DFT results

With r2SCAN+rVV10, we obtain for SnMgTl2Te4 (I-42m) a phononic thermal conductivity κph parallel to the crystallographic a axis at 300 K from the BTE at the r2SCAN level of 0.28 W m⁻¹ K⁻¹, a b-axis κl at T = 300 K obtained by solving the BTE with the r²SCAN functional of 0.28 W m⁻¹ K⁻¹, a lattice thermal conductivity along [001] at 300 K obtained by solving the BTE with r2SCAN force constants of 0.57 W m⁻¹ K⁻¹, a phonon MFP at 50% of cumulative κL at 300 K from the Boltzmann transport equation with r2SCAN of 3.9 nm, a mean κ_lat at 300 K with no phonon–isotope scattering (r2SCAN phonon BTE) of 0.38 W m⁻¹ K⁻¹ and a relative weight of four-phonon processes in the scattering of heat-conducting phonons at 300 K (r2SCAN Boltzmann transport) of 28.6 %.
With DFT (r2SCAN), we obtain for BaTa2O11P2 (R-3c) a phononic thermal conductivity κph parallel to the crystallographic a axis at 300 K from the BTE at the r2SCAN level of 2.05 W m⁻¹ K⁻¹, a b-axis κl at T = 300 K obtained by solving the BTE with the r²SCAN functional of 2.05 W m⁻¹ K⁻¹, a lattice thermal conductivity along [001] at 300 K obtained by solving the BTE with r2SCAN force constants of 1.29 W m⁻¹ K⁻¹, a phonon MFP at 50% of cumulative κL at 300 K from the Boltzmann transport equation with r2SCAN of 7.2 nm, a mean κ_lat at 300 K with no phonon–isotope scattering (r2SCAN phonon BTE) of 1.81 W m⁻¹ K⁻¹ and a relative weight of four-phonon processes in the scattering of heat-conducting phonons at 300 K (r2SCAN Boltzmann transport) of 17.8 %.
With DFT (r2SCAN), we obtain for LiNbO3-type magnesium metastannate a phononic thermal conductivity κph parallel to the crystallographic a axis at 300 K from the BTE at the r2SCAN level of 16.54 W m⁻¹ K⁻¹, a b-axis κl at T = 300 K obtained by solving the BTE with the r²SCAN functional of 16.54 W m⁻¹ K⁻¹, a lattice thermal conductivity along [001] at 300 K obtained by solving the BTE with r2SCAN force constants of 20.50 W m⁻¹ K⁻¹, a phonon MFP at 50% of cumulative κL at 300 K from the Boltzmann transport equation with r2SCAN of 90.5 nm, a mean κ_lat at 300 K with no phonon–isotope scattering (r2SCAN phonon BTE) of 18.35 W m⁻¹ K⁻¹ and a relative weight of four-phonon processes in the scattering of heat-conducting phonons at 300 K (r2SCAN Boltzmann transport) of 3.0 %. In the lab, MgSnO3 (phase not stated) shows a thermal conductivity of 0.0761 W/(cm K) (317.3 K, bulk density 5.18 g/cm3, water absorption 0.26%) and a thermal conductivity of 0.0808 W/(cm K) (321.7 K, bulk density 5.18 g/cm3, water absorption 0.26%).
Calculations on CdBi2O2Se2 (P42/nmc) with r2SCAN+rVV10 yield a phononic thermal conductivity κph parallel to the crystallographic a axis at 300 K from the BTE at the r2SCAN level of 2.35 W m⁻¹ K⁻¹, a b-axis κl at T = 300 K obtained by solving the BTE with the r²SCAN functional of 2.35 W m⁻¹ K⁻¹, a lattice thermal conductivity along [001] at 300 K obtained by solving the BTE with r2SCAN force constants of 0.70 W m⁻¹ K⁻¹, a phonon MFP at 50% of cumulative κL at 300 K from the Boltzmann transport equation with r2SCAN of 6.1 nm, a mean κ_lat at 300 K with no phonon–isotope scattering (r2SCAN phonon BTE) of 1.81 W m⁻¹ K⁻¹ and a relative weight of four-phonon processes in the scattering of heat-conducting phonons at 300 K (r2SCAN Boltzmann transport) of 13.6 %.
Calculations on VMg5O6 (C2/m) with DFT (r2SCAN) (remark: without scattering by spins) yield a phononic thermal conductivity κph parallel to the crystallographic a axis at 300 K from the BTE at the r2SCAN level of 32.48 W m⁻¹ K⁻¹, a b-axis κl at T = 300 K obtained by solving the BTE with the r²SCAN functional of 28.01 W m⁻¹ K⁻¹, a lattice thermal conductivity along [001] at 300 K obtained by solving the BTE with r2SCAN force constants of 32.04 W m⁻¹ K⁻¹, a mean κ_lat at 300 K with no phonon–isotope scattering (r2SCAN phonon BTE) of 32.01 W m⁻¹ K⁻¹ and a phonon thermal conductivity κph in the direction where it is highest, from the Boltzmann equation with r2SCAN at 300 K of 33.50 W m⁻¹ K⁻¹.
With DFT (r2SCAN), we obtain for K2Si4O9 (potassium tetrasilicate) (P-1) a phononic thermal conductivity κph parallel to the crystallographic a axis at 300 K from the BTE at the r2SCAN level of 2.14 W m⁻¹ K⁻¹, a b-axis κl at T = 300 K obtained by solving the BTE with the r²SCAN functional of 0.81 W m⁻¹ K⁻¹, a lattice thermal conductivity along [001] at 300 K obtained by solving the BTE with r2SCAN force constants of 1.10 W m⁻¹ K⁻¹, a phonon MFP at 50% of cumulative κL at 300 K from the Boltzmann transport equation with r2SCAN of 1.8 nm, a mean κ_lat at 300 K with no phonon–isotope scattering (r2SCAN phonon BTE) of 1.43 W m⁻¹ K⁻¹ and a relative weight of four-phonon processes in the scattering of heat-conducting phonons at 300 K (r2SCAN Boltzmann transport) of 24.7 %.
With r2SCAN+rVV10, we obtain for In2BeHg4Te8 (I-4m2) a phononic thermal conductivity κph parallel to the crystallographic a axis at 300 K from the BTE at the r2SCAN level of 0.64 W m⁻¹ K⁻¹, a b-axis κl at T = 300 K obtained by solving the BTE with the r²SCAN functional of 0.64 W m⁻¹ K⁻¹, a lattice thermal conductivity along [001] at 300 K obtained by solving the BTE with r2SCAN force constants of 0.60 W m⁻¹ K⁻¹, a phonon MFP at 50% of cumulative κL at 300 K from the Boltzmann transport equation with r2SCAN of 6.5 nm, a mean κ_lat at 300 K with no phonon–isotope scattering (r2SCAN phonon BTE) of 0.63 W m⁻¹ K⁻¹ and a relative weight of four-phonon processes in the scattering of heat-conducting phonons at 300 K (r2SCAN Boltzmann transport) of 30.4 %.
With r2SCAN+rVV10, we obtain for Al2Mg2Se5 (P-3m1) a phononic thermal conductivity κph parallel to the crystallographic a axis at 300 K from the BTE at the r2SCAN level of 8.35 W m⁻¹ K⁻¹, a b-axis κl at T = 300 K obtained by solving the BTE with the r²SCAN functional of 8.35 W m⁻¹ K⁻¹, a lattice thermal conductivity along [001] at 300 K obtained by solving the BTE with r2SCAN force constants of 1.07 W m⁻¹ K⁻¹, a phonon MFP at 50% of cumulative κL at 300 K from the Boltzmann transport equation with r2SCAN of 29.2 nm, a mean κ_lat at 300 K with no phonon–isotope scattering (r2SCAN phonon BTE) of 6.15 W m⁻¹ K⁻¹ and a relative weight of four-phonon processes in the scattering of heat-conducting phonons at 300 K (r2SCAN Boltzmann transport) of 7.7 %.
Calculations on Bi2MgCaSr (Cmc21) with r2SCAN+rVV10 yield a phononic thermal conductivity κph parallel to the crystallographic a axis at 300 K from the BTE at the r2SCAN level of 2.22 W m⁻¹ K⁻¹, a b-axis κl at T = 300 K obtained by solving the BTE with the r²SCAN functional of 1.39 W m⁻¹ K⁻¹, a lattice thermal conductivity along [001] at 300 K obtained by solving the BTE with r2SCAN force constants of 1.09 W m⁻¹ K⁻¹, a phonon MFP at 50% of cumulative κL at 300 K from the Boltzmann transport equation with r2SCAN of 31.4 nm, a mean κ_lat at 300 K with no phonon–isotope scattering (r2SCAN phonon BTE) of 1.59 W m⁻¹ K⁻¹ and a relative weight of four-phonon processes in the scattering of heat-conducting phonons at 300 K (r2SCAN Boltzmann transport) of 12.0 %.
With r2SCAN+rVV10, we obtain for CaSr2Sb2 (Ibam) a phononic thermal conductivity κph parallel to the crystallographic a axis at 300 K from the BTE at the r2SCAN level of 1.81 W m⁻¹ K⁻¹, a b-axis κl at T = 300 K obtained by solving the BTE with the r²SCAN functional of 1.54 W m⁻¹ K⁻¹, a lattice thermal conductivity along [001] at 300 K obtained by solving the BTE with r2SCAN force constants of 2.22 W m⁻¹ K⁻¹, a phonon MFP at 50% of cumulative κL at 300 K from the Boltzmann transport equation with r2SCAN of 13.0 nm, a mean κ_lat at 300 K with no phonon–isotope scattering (r2SCAN phonon BTE) of 1.87 W m⁻¹ K⁻¹ and a relative weight of four-phonon processes in the scattering of heat-conducting phonons at 300 K (r2SCAN Boltzmann transport) of 10.0 %.
With DFT (r2SCAN), we obtain for delta′-strontium metasilicate (P21/c) a phononic thermal conductivity κph parallel to the crystallographic a axis at 300 K from the BTE at the r2SCAN level of 2.36 W m⁻¹ K⁻¹, a b-axis κl at T = 300 K obtained by solving the BTE with the r²SCAN functional of 2.23 W m⁻¹ K⁻¹, a lattice thermal conductivity along [001] at 300 K obtained by solving the BTE with r2SCAN force constants of 2.26 W m⁻¹ K⁻¹, a phonon MFP at 50% of cumulative κL at 300 K from the Boltzmann transport equation with r2SCAN of 24.1 nm, a mean κ_lat at 300 K with no phonon–isotope scattering (r2SCAN phonon BTE) of 2.21 W m⁻¹ K⁻¹ and a relative weight of four-phonon processes in the scattering of heat-conducting phonons at 300 K (r2SCAN Boltzmann transport) of 12.0 %.
With DFT (r2SCAN), we obtain for α-lithium oxide a phononic thermal conductivity κph parallel to the crystallographic a axis at 300 K from the BTE at the r2SCAN level of 22.40 W m⁻¹ K⁻¹, a b-axis κl at T = 300 K obtained by solving the BTE with the r²SCAN functional of 22.40 W m⁻¹ K⁻¹, a lattice thermal conductivity along [001] at 300 K obtained by solving the BTE with r2SCAN force constants of 22.40 W m⁻¹ K⁻¹, a phonon MFP at 50% of cumulative κL at 300 K from the Boltzmann transport equation with r2SCAN of 11.4 nm, a mean κ_lat at 300 K with no phonon–isotope scattering (r2SCAN phonon BTE) of 23.21 W m⁻¹ K⁻¹ and a relative weight of four-phonon processes in the scattering of heat-conducting phonons at 300 K (r2SCAN Boltzmann transport) of 10.6 %.
With r2SCAN+rVV10, we obtain for SiAsS (P-1) a phononic thermal conductivity κph parallel to the crystallographic a axis at 300 K from the BTE at the r2SCAN level of 7.33 W m⁻¹ K⁻¹, a b-axis κl at T = 300 K obtained by solving the BTE with the r²SCAN functional of 19.61 W m⁻¹ K⁻¹, a lattice thermal conductivity along [001] at 300 K obtained by solving the BTE with r2SCAN force constants of 4.49 W m⁻¹ K⁻¹, a phonon MFP at 50% of cumulative κL at 300 K from the Boltzmann transport equation with r2SCAN of 63.4 nm, a mean κ_lat at 300 K with no phonon–isotope scattering (r2SCAN phonon BTE) of 9.54 W m⁻¹ K⁻¹ and a relative weight of four-phonon processes in the scattering of heat-conducting phonons at 300 K (r2SCAN Boltzmann transport) of 10.3 %.
With r2SCAN+rVV10, we obtain for Y2Se3 (Fddd) a phononic thermal conductivity κph parallel to the crystallographic a axis at 300 K from the BTE at the r2SCAN level of 3.72 W m⁻¹ K⁻¹, a b-axis κl at T = 300 K obtained by solving the BTE with the r²SCAN functional of 3.43 W m⁻¹ K⁻¹, a lattice thermal conductivity along [001] at 300 K obtained by solving the BTE with r2SCAN force constants of 3.47 W m⁻¹ K⁻¹, a phonon MFP at 50% of cumulative κL at 300 K from the Boltzmann transport equation with r2SCAN of 56.4 nm, a mean κ_lat at 300 K with no phonon–isotope scattering (r2SCAN phonon BTE) of 3.58 W m⁻¹ K⁻¹ and a relative weight of four-phonon processes in the scattering of heat-conducting phonons at 300 K (r2SCAN Boltzmann transport) of 4.4 %.
With DFT (r2SCAN), we obtain for Na2GeO3 (Cmc21) a phononic thermal conductivity κph parallel to the crystallographic a axis at 300 K from the BTE at the r2SCAN level of 4.31 W m⁻¹ K⁻¹, a b-axis κl at T = 300 K obtained by solving the BTE with the r²SCAN functional of 4.51 W m⁻¹ K⁻¹, a lattice thermal conductivity along [001] at 300 K obtained by solving the BTE with r2SCAN force constants of 6.16 W m⁻¹ K⁻¹, a phonon MFP at 50% of cumulative κL at 300 K from the Boltzmann transport equation with r2SCAN of 24.6 nm, a mean κ_lat at 300 K with no phonon–isotope scattering (r2SCAN phonon BTE) of 5.02 W m⁻¹ K⁻¹ and a relative weight of four-phonon processes in the scattering of heat-conducting phonons at 300 K (r2SCAN Boltzmann transport) of 10.1 %.
With DFT (r2SCAN), we obtain for K2PbO3 (potassium plumbate) (Cmc21) a phononic thermal conductivity κph parallel to the crystallographic a axis at 300 K from the BTE at the r2SCAN level of 1.39 W m⁻¹ K⁻¹, a b-axis κl at T = 300 K obtained by solving the BTE with the r²SCAN functional of 1.21 W m⁻¹ K⁻¹, a lattice thermal conductivity along [001] at 300 K obtained by solving the BTE with r2SCAN force constants of 2.59 W m⁻¹ K⁻¹, a phonon MFP at 50% of cumulative κL at 300 K from the Boltzmann transport equation with r2SCAN of 9.5 nm, a mean κ_lat at 300 K with no phonon–isotope scattering (r2SCAN phonon BTE) of 1.73 W m⁻¹ K⁻¹ and a relative weight of four-phonon processes in the scattering of heat-conducting phonons at 300 K (r2SCAN Boltzmann transport) of 14.8 %.
Calculations on Zr3GeO8 (I-42m) with DFT (r2SCAN) yield a phononic thermal conductivity κph parallel to the crystallographic a axis at 300 K from the BTE at the r2SCAN level of 4.76 W m⁻¹ K⁻¹, a b-axis κl at T = 300 K obtained by solving the BTE with the r²SCAN functional of 4.76 W m⁻¹ K⁻¹, a lattice thermal conductivity along [001] at 300 K obtained by solving the BTE with r2SCAN force constants of 3.77 W m⁻¹ K⁻¹, a phonon MFP at 50% of cumulative κL at 300 K from the Boltzmann transport equation with r2SCAN of 9.4 nm, a mean κ_lat at 300 K with no phonon–isotope scattering (r2SCAN phonon BTE) of 4.46 W m⁻¹ K⁻¹ and a relative weight of four-phonon processes in the scattering of heat-conducting phonons at 300 K (r2SCAN Boltzmann transport) of 10.1 %.
With r2SCAN+rVV10, we obtain for As2Se3 (P21/c) a phononic thermal conductivity κph parallel to the crystallographic a axis at 300 K from the BTE at the r2SCAN level of 1.75 W m⁻¹ K⁻¹, a b-axis κl at T = 300 K obtained by solving the BTE with the r²SCAN functional of 0.69 W m⁻¹ K⁻¹, a lattice thermal conductivity along [001] at 300 K obtained by solving the BTE with r2SCAN force constants of 3.17 W m⁻¹ K⁻¹, a phonon MFP at 50% of cumulative κL at 300 K from the Boltzmann transport equation with r2SCAN of 18.2 nm, a mean κ_lat at 300 K with no phonon–isotope scattering (r2SCAN phonon BTE) of 1.93 W m⁻¹ K⁻¹ and a relative weight of four-phonon processes in the scattering of heat-conducting phonons at 300 K (r2SCAN Boltzmann transport) of 8.6 %. As measured, As2Se3 (phase not stated) has a thermal conductivity of 1.4 W/(m K) (polycrystal, 300 K, approximate value) and a thermal conductivity of 1.4 W/(m K) (298 K).
Calculations on PtS (platinum(II) sulfide) (P42/m) with DFT (r2SCAN) yield a phononic thermal conductivity κph parallel to the crystallographic a axis at 300 K from the BTE at the r2SCAN level of 33.16 W m⁻¹ K⁻¹, a b-axis κl at T = 300 K obtained by solving the BTE with the r²SCAN functional of 33.16 W m⁻¹ K⁻¹, a lattice thermal conductivity along [001] at 300 K obtained by solving the BTE with r2SCAN force constants of 29.85 W m⁻¹ K⁻¹, a phonon MFP at 50% of cumulative κL at 300 K from the Boltzmann transport equation with r2SCAN of 151.4 nm, a mean κ_lat at 300 K with no phonon–isotope scattering (r2SCAN phonon BTE) of 34.64 W m⁻¹ K⁻¹ and a relative weight of four-phonon processes in the scattering of heat-conducting phonons at 300 K (r2SCAN Boltzmann transport) of 17.8 %.
Calculations on Ga2BaSiSe6 (P1) with DFT (r2SCAN) yield a phononic thermal conductivity κph parallel to the crystallographic a axis at 300 K from the BTE at the r2SCAN level of 0.68 W m⁻¹ K⁻¹, a b-axis κl at T = 300 K obtained by solving the BTE with the r²SCAN functional of 0.75 W m⁻¹ K⁻¹, a lattice thermal conductivity along [001] at 300 K obtained by solving the BTE with r2SCAN force constants of 0.68 W m⁻¹ K⁻¹, a phonon MFP at 50% of cumulative κL at 300 K from the Boltzmann transport equation with r2SCAN of 14.1 nm, a mean κ_lat at 300 K with no phonon–isotope scattering (r2SCAN phonon BTE) of 0.73 W m⁻¹ K⁻¹ and a relative weight of four-phonon processes in the scattering of heat-conducting phonons at 300 K (r2SCAN Boltzmann transport) of 13.7 %.
Calculations on GeSi7 (P-43m) with DFT (r2SCAN) yield a phononic thermal conductivity κph parallel to the crystallographic a axis at 300 K from the BTE at the r2SCAN level of 68.61 W m⁻¹ K⁻¹, a b-axis κl at T = 300 K obtained by solving the BTE with the r²SCAN functional of 68.61 W m⁻¹ K⁻¹, a lattice thermal conductivity along [001] at 300 K obtained by solving the BTE with r2SCAN force constants of 68.61 W m⁻¹ K⁻¹, a phonon MFP at 50% of cumulative κL at 300 K from the Boltzmann transport equation with r2SCAN of 334.4 nm, a mean κ_lat at 300 K with no phonon–isotope scattering (r2SCAN phonon BTE) of 76.44 W m⁻¹ K⁻¹ and a four-phonon contribution to the total scattering rate of heat-carrying phonons at 300 K (r2SCAN) of 5.12 %.
With DFT (r2SCAN), we obtain for SnBe2SiP4 (I-4) a phononic thermal conductivity κph parallel to the crystallographic a axis at 300 K from the BTE at the r2SCAN level of 46.22 W m⁻¹ K⁻¹, a b-axis κl at T = 300 K obtained by solving the BTE with the r²SCAN functional of 46.22 W m⁻¹ K⁻¹, a lattice thermal conductivity along [001] at 300 K obtained by solving the BTE with r2SCAN force constants of 36.87 W m⁻¹ K⁻¹, a phonon MFP at 50% of cumulative κL at 300 K from the Boltzmann transport equation with r2SCAN of 511.7 nm, a mean κ_lat at 300 K with no phonon–isotope scattering (r2SCAN phonon BTE) of 47.44 W m⁻¹ K⁻¹ and a relative weight of four-phonon processes in the scattering of heat-conducting phonons at 300 K (r2SCAN Boltzmann transport) of 4.6 %.
With r2SCAN+rVV10, we obtain for Zn2CdO3 (Cc) a phononic thermal conductivity κph parallel to the crystallographic a axis at 300 K from the BTE at the r2SCAN level of 9.83 W m⁻¹ K⁻¹, a b-axis κl at T = 300 K obtained by solving the BTE with the r²SCAN functional of 8.23 W m⁻¹ K⁻¹, a lattice thermal conductivity along [001] at 300 K obtained by solving the BTE with r2SCAN force constants of 9.53 W m⁻¹ K⁻¹, a phonon MFP at 50% of cumulative κL at 300 K from the Boltzmann transport equation with r2SCAN of 45.1 nm, a mean κ_lat at 300 K with no phonon–isotope scattering (r2SCAN phonon BTE) of 9.51 W m⁻¹ K⁻¹ and a relative weight of four-phonon processes in the scattering of heat-conducting phonons at 300 K (r2SCAN Boltzmann transport) of 12.0 %.
Calculations on InSbSe4 (P2/m) with DFT (r2SCAN) (remark: without scattering by electrons) yield a phononic thermal conductivity κph parallel to the crystallographic a axis at 300 K from the BTE at the r2SCAN level of 5.55 W m⁻¹ K⁻¹, a b-axis κl at T = 300 K obtained by solving the BTE with the r²SCAN functional of 6.73 W m⁻¹ K⁻¹, a lattice thermal conductivity along [001] at 300 K obtained by solving the BTE with r2SCAN force constants of 0.62 W m⁻¹ K⁻¹, a mean κ_lat at 300 K with no phonon–isotope scattering (r2SCAN phonon BTE) of 4.33 W m⁻¹ K⁻¹ and a largest principal value of the lattice thermal conductivity tensor at 300 K from r²SCAN with van der Waals interactions of 6.7 W m⁻¹ K⁻¹.
Calculations on TiSi2O6 (P42/mnm) with DFT (r2SCAN) yield a phononic thermal conductivity κph parallel to the crystallographic a axis at 300 K from the BTE at the r2SCAN level of 14.05 W m⁻¹ K⁻¹, a b-axis κl at T = 300 K obtained by solving the BTE with the r²SCAN functional of 14.05 W m⁻¹ K⁻¹, a lattice thermal conductivity along [001] at 300 K obtained by solving the BTE with r2SCAN force constants of 16.82 W m⁻¹ K⁻¹, a phonon MFP at 50% of cumulative κL at 300 K from the Boltzmann transport equation with r2SCAN of 18.9 nm, a mean κ_lat at 300 K with no phonon–isotope scattering (r2SCAN phonon BTE) of 15.12 W m⁻¹ K⁻¹ and a relative weight of four-phonon processes in the scattering of heat-conducting phonons at 300 K (r2SCAN Boltzmann transport) of 4.6 %.
With DFT (r2SCAN), we obtain for AlSc3O6 (R-3) a phononic thermal conductivity κph parallel to the crystallographic a axis at 300 K from the BTE at the r2SCAN level of 18.21 W m⁻¹ K⁻¹, a b-axis κl at T = 300 K obtained by solving the BTE with the r²SCAN functional of 18.21 W m⁻¹ K⁻¹, a lattice thermal conductivity along [001] at 300 K obtained by solving the BTE with r2SCAN force constants of 16.07 W m⁻¹ K⁻¹, a phonon MFP at 50% of cumulative κL at 300 K from the Boltzmann transport equation with r2SCAN of 59.9 nm, a mean κ_lat at 300 K with no phonon–isotope scattering (r2SCAN phonon BTE) of 17.50 W m⁻¹ K⁻¹ and a relative weight of four-phonon processes in the scattering of heat-conducting phonons at 300 K (r2SCAN Boltzmann transport) of 2.3 %.
With r2SCAN+rVV10, we obtain for Ga4SbAs3 (P-43m) a phononic thermal conductivity κph parallel to the crystallographic a axis at 300 K from the BTE at the r2SCAN level of 28.70 W m⁻¹ K⁻¹, a b-axis κl at T = 300 K obtained by solving the BTE with the r²SCAN functional of 28.70 W m⁻¹ K⁻¹, a lattice thermal conductivity along [001] at 300 K obtained by solving the BTE with r2SCAN force constants of 28.70 W m⁻¹ K⁻¹, a phonon MFP at 50% of cumulative κL at 300 K from the Boltzmann transport equation with r2SCAN of 240.0 nm, a mean κ_lat at 300 K with no phonon–isotope scattering (r2SCAN phonon BTE) of 29.24 W m⁻¹ K⁻¹ and a relative weight of four-phonon processes in the scattering of heat-conducting phonons at 300 K (r2SCAN Boltzmann transport) of 11.1 %.
Calculations on Lu2CaO4 (Pnma) with DFT (r2SCAN) yield a phononic thermal conductivity κph parallel to the crystallographic a axis at 300 K from the BTE at the r2SCAN level of 2.01 W m⁻¹ K⁻¹, a b-axis κl at T = 300 K obtained by solving the BTE with the r²SCAN functional of 5.08 W m⁻¹ K⁻¹, a lattice thermal conductivity along [001] at 300 K obtained by solving the BTE with r2SCAN force constants of 2.00 W m⁻¹ K⁻¹, a phonon MFP at 50% of cumulative κL at 300 K from the Boltzmann transport equation with r2SCAN of 12.9 nm, a mean κ_lat at 300 K with no phonon–isotope scattering (r2SCAN phonon BTE) of 3.04 W m⁻¹ K⁻¹ and a relative weight of four-phonon processes in the scattering of heat-conducting phonons at 300 K (r2SCAN Boltzmann transport) of 14.5 %.
Calculations on SrSeO4 (strontium selenate) (P21/c) with DFT (r2SCAN) yield a phononic thermal conductivity κph parallel to the crystallographic a axis at 300 K from the BTE at the r2SCAN level of 1.73 W m⁻¹ K⁻¹, a b-axis κl at T = 300 K obtained by solving the BTE with the r²SCAN functional of 1.51 W m⁻¹ K⁻¹, a lattice thermal conductivity along [001] at 300 K obtained by solving the BTE with r2SCAN force constants of 1.59 W m⁻¹ K⁻¹, a phonon MFP at 50% of cumulative κL at 300 K from the Boltzmann transport equation with r2SCAN of 8.2 nm, a mean κ_lat at 300 K with no phonon–isotope scattering (r2SCAN phonon BTE) of 1.55 W m⁻¹ K⁻¹ and a relative weight of four-phonon processes in the scattering of heat-conducting phonons at 300 K (r2SCAN Boltzmann transport) of 20.0 %.
With r2SCAN+rVV10, we obtain for Bi2Pb2O2S3 (C2/m) a phononic thermal conductivity κph parallel to the crystallographic a axis at 300 K from the BTE at the r2SCAN level of 0.87 W m⁻¹ K⁻¹, a b-axis κl at T = 300 K obtained by solving the BTE with the r²SCAN functional of 2.88 W m⁻¹ K⁻¹, a lattice thermal conductivity along [001] at 300 K obtained by solving the BTE with r2SCAN force constants of 1.15 W m⁻¹ K⁻¹, a phonon MFP at 50% of cumulative κL at 300 K from the Boltzmann transport equation with r2SCAN of 14.4 nm, a mean κ_lat at 300 K with no phonon–isotope scattering (r2SCAN phonon BTE) of 1.69 W m⁻¹ K⁻¹ and a relative weight of four-phonon processes in the scattering of heat-conducting phonons at 300 K (r2SCAN Boltzmann transport) of 9.6 %.
With r2SCAN+rVV10, we obtain for Ag2Ga2TeSe3 (C2) a phononic thermal conductivity κph parallel to the crystallographic a axis at 300 K from the BTE at the r2SCAN level of 0.62 W m⁻¹ K⁻¹, a b-axis κl at T = 300 K obtained by solving the BTE with the r²SCAN functional of 0.61 W m⁻¹ K⁻¹, a lattice thermal conductivity along [001] at 300 K obtained by solving the BTE with r2SCAN force constants of 0.71 W m⁻¹ K⁻¹, a phonon MFP at 50% of cumulative κL at 300 K from the Boltzmann transport equation with r2SCAN of 4.4 nm, a mean κ_lat at 300 K with no phonon–isotope scattering (r2SCAN phonon BTE) of 0.65 W m⁻¹ K⁻¹ and a relative weight of four-phonon processes in the scattering of heat-conducting phonons at 300 K (r2SCAN Boltzmann transport) of 27.8 %.
With DFT (r2SCAN), we obtain for Cd2B2O5 (P-1) a phononic thermal conductivity κph parallel to the crystallographic a axis at 300 K from the BTE at the r2SCAN level of 2.77 W m⁻¹ K⁻¹, a b-axis κl at T = 300 K obtained by solving the BTE with the r²SCAN functional of 2.32 W m⁻¹ K⁻¹, a lattice thermal conductivity along [001] at 300 K obtained by solving the BTE with r2SCAN force constants of 2.19 W m⁻¹ K⁻¹, a phonon MFP at 50% of cumulative κL at 300 K from the Boltzmann transport equation with r2SCAN of 16.1 nm, a mean κ_lat at 300 K with no phonon–isotope scattering (r2SCAN phonon BTE) of 2.45 W m⁻¹ K⁻¹ and a relative weight of four-phonon processes in the scattering of heat-conducting phonons at 300 K (r2SCAN Boltzmann transport) of 21.0 %.